1. Cu2In2SeS3 (space group C2): r²SCAN (remark: doubtful: the gap is so narrow that the bands may be inverted) average electron effective mass 0.06 m_e
2. Cd₆B₂C₃O₃ (space group Pmm2, No. 25): GGA-PBE lattice parameter a 3.300 angstrom, b lattice parameter 7.012 angstrom, c-axis lattice parameter 9.100 angstrom, mass per unit volume 6.152 g cm⁻³, average nearest-neighbor distance 1.918 angstrom
3. PtZrS₂Se₂, 2D form: GGA-PBEsol calculated direct gap E_g,dir 1.018 eV
4. TaVS5 (space group Pm), at 1.5 GPa: r²SCAN density of states N(E) averaged over approximately E_F ± 0.2 eV 0.362 states/eV per atom
5. Sr2MgWO6 (space group I4/m), -2.4% biaxial strain in the (001) plane: GGA-PBE (remark: doubtful) reciprocal of the direction-averaged inverse hole effective mass 8.064 m_e
6. CuScOTe (space group Pmm2, No. 25), biaxial ε_∥ = +3%, (001) plane: SevenNet-l3i5 (machine-learned potential) (remark: without LO-TO splitting) highest Γ-point phonon frequency 250 cm⁻¹
7. GeSiO₄ (space group P321, No. 150), +2% [0001] uniaxial strain, lateral dimensions fixed: rigid-ion Morse (force field) total energy per atom referenced to zero strain 4.473 meV atom⁻¹, uniaxial stress σ (positive in tension) 3.912 GPa
8. Cs2MoNaF6 (space group Fm-3m), +2.4% biaxial strain in the (111) plane: GGA-PBE V/N 19 Å³/atom
9. GeSi₅N₈ (space group Pm, No. 6), (001) biaxial strain, ε_∥ = +2%, ε_⊥ = 0: r²SCAN average in-plane normal stress (+ tensile, − compressive) 10.99 GPa
10. Al4AsP3 (space group P-43m): GW (G₀W₀@PBE) calculated direct gap E_g,dir 1.942 eV
11. calcium bismuth niobium oxide Ca₂BiNbO₆ (space group Amm2, No. 38): SevenNet-0+D3(BJ) (machine-learned potential) V/N 21 Å³/atom
12. Si₃GeSn₂ (space group Imm2, No. 44): GGA-PBEsol density of states N(E) averaged over approximately E_F ± 0.2 eV 0.090 states/eV per atom
13. sodium palladium carbide Na₂PdC₂ (space group P3̄m1, No. 164), biaxial ε_∥ = -1%, (0001) plane: GGA-PBEsol (remark: doubtful) low-frequency dielectric constant 12
14. beryllium gallium oxide BeGa₂O₄ (space group P2₁/m, No. 11), biaxial ε_∥ = +3.6%, (001) plane: GGA-PBE distance from gallium to the furthest atom in its first coordination sphere 1.922 angstrom, perpendicular strain ε_⊥ along the (001) normal -3.595 %
15. indium gallium aluminum arsenide InGa₄AlAs₆ (space group P3m1, No. 156): GFN1-xTB (tight binding) V/N 24 Å³/atom
16. Zn₂SiGeAs₄ (space group Pc, No. 7): GGA-PBEsol V/N 22 Å³/atom
17. intermetallic Ti₂W₅ (space group Fmmm, No. 69): PET-MAD-S 1.6 (machine-learned potential) arithmetic mean of the Voigt and Reuss shear moduli 71.88 GPa, modulus of elasticity (Hill average) 191.8 GPa
18. magnesium zinc oxide MgZnO₂ (space group R3̄m, No. 166), uniaxial strain ε = +1% along [0001]: r²SCAN (remark: without LO-TO splitting) highest Γ-point phonon frequency 632 cm⁻¹
19. lanthanum nickel zinc antimonide La₂NiZnSb₄ (space group P4̄m2, No. 115), at a pressure of 4 GPa: GGA-PBE calculated band gap E_g 0.0 eV
20. MoPBr (space group P6̄m2, No. 187), at a pressure of 6 GPa: optB88-vdW V/N 18 Å³/atom
21. yttrium indium gallium nitride YInGa₄N₆ (space group Cm, No. 8), biaxial ε_∥ = +3.6%, (010) plane: HSE06@PBE calculated direct gap E_g,dir 2.057 eV
22. MoSiC₂ (space group P3m1, No. 156), (101̄0) biaxial strain, ε_∥ = +3%, ε_⊥ = 0: r²SCAN (remark: doubtful: the average over energy may be far from the value at the Fermi level itself, and can even change the other way) density of states N(E) averaged over approximately E_F ± 0.2 eV 0.294 states/eV per atom
23. lead hafnium tin oxide Pb₂HfSnO₆ (space group R3m, No. 160): GGA-PBE heat of formation -1.9 eV atom⁻¹
24. BiTaO4 (space group C2/c): MACE-MPA-0 (machine-learned potential) heat of formation -2.4 eV atom⁻¹